[r2SCAN meta-GGA] GaLa4Sb [C2/c, #15]: theoretical band gap = 0.00 eV